According to r²SCAN, Cl on C's site next to P on Si's site in 4H-SiC (P63mc) (4H polytype, charge +2, on the C site with 4 Si at 1.89 Å and the Si site with 4 C at 1.89 to 1.90 Å) (remark: such values missed their lab check) has an initial-state C 1s core-level shift (CLS) in binding energy vs. pristine bulk, mean over 2 atoms 2.1 Å from the defect centre of 1.23 eV, a C 1s EB(defective) − EB(pristine) in the initial-state picture for an atom 2.2 Å from the defect centre of 1.49 eV, a silicon 2p initial-state core-level shift (CLS) in binding energy with respect to the pristine crystal, for the one atom with the lower value among 2 inequivalent types 3.0 Å from the center of the defect of 1.03 eV, a mean Si 2p BE shift vs. defect-free bulk in the initial-state approximation (3 atoms 3.0 Å from the defect centre, higher-valued of 2 groups at this distance) of 1.62 eV, a carbon 1s initial-state core-level shift (CLS) in binding energy with respect to the pristine crystal, for the one atom with the lower value among 2 inequivalent types 3.4 Å from the center of the defect of 0.97 eV and an initial-state ΔEB(C 1s) w.r.t. perfect crystal (one atom at r = 3.4 Å from defect center, higher-valued of 2 site types at this r) of 1.05 eV.